Simulation summary

formula  system  theory  remark  log10 of the net rate per site in s⁻¹, ignoring competing reactions (150 °C)  log10 of the net rate per site in s⁻¹, ignoring competing reactions (250 °C)  log10 of the net rate per site in s⁻¹, ignoring competing reactions (350 °C)
amorphous SiO₂ film surface with an areal OH density of 4.1/nm²  reaction O-H* + Hf(MeCp)2Me2 → O-Hf(MeCp)2Me* + CH4 (Hf(MeCp)2Me2 = dimethylbis(methylcyclopentadienyl)hafnium) at a full inhibitor layer of bis(dimethylamino)dimethylsilane (bound by SiMe2(NMe2)2 + H* → SiC4H12N* + C2H7N; 2.1 per nm²), less one molecule per cell,, 1.45 nm² periodic slab, gas held at 10 Pa  transition-state theory on r2SCAN+rVV10  not checked against measurements; one patch of a glass that a learned potential made; the reference layer relaxed to a lower form; the slab has a lower form; with estimated vibrations  -3.0  -3.0  -2.9